- orthorhombic CrO2 (Pnma, orthorhombic): HSE06, harmonic HSE06 zero-point energy 81.2 meV/atom, minimum phonon frequency over cell-doubling q-points from HSE06 (negative values denote imaginary frequencies) 55 cm-1, maximum phonon frequency (HSE06) 817 cm-1, rms vibrational amplitude of oxygen along a single axis at 0 K with the HSE06 hybrid functional 0.0504 Å, ⟨F⟩_O (HSE06) 254 N/m, rms vibrational amplitude of oxygen along a single axis at 298 K with the HSE06 hybrid functional 0.068 Å